Calculated properties

DFT-r2SCAN gives MgHfRhIr [F-43m, no. 216] a G of 91.0 GPa, a modulus of elasticity of 235 GPa, a negative ratio of transverse to axial strain of 0.29, a density of 13 g/cc, a bulk modulus under hydrostatic loading of 187 GPa and a universal elastic anisotropy index of 0.03.
DFT-r2SCAN predicts that TiTa2V2B6 [Cmmm, no. 65] has a G of 239 GPa, a modulus of elasticity of 559 GPa, a negative ratio of transverse to axial strain of 0.17, a density of 8.96 g/cc, a bulk modulus under hydrostatic loading of 284 GPa and a universal elastic anisotropy index of 0.06.
r2SCAN+rVV10 gives Na6SnI8 [Fm-3m, no. 225] a G of 9.6 GPa, a modulus of elasticity of 24.2 GPa, a negative ratio of transverse to axial strain of 0.26, a density of 4.05 g/cc, a bulk modulus under hydrostatic loading of 16.6 GPa and a universal elastic anisotropy index of 0.46.
DFT-r2SCAN predicts that Pt2Zn [P2/m, no. 10] has a G of 69.8 GPa, a modulus of elasticity of 190 GPa, a negative ratio of transverse to axial strain of 0.36, a density of 17.3 g/cc, a bulk modulus under hydrostatic loading of 221 GPa and a universal elastic anisotropy index of 0.97.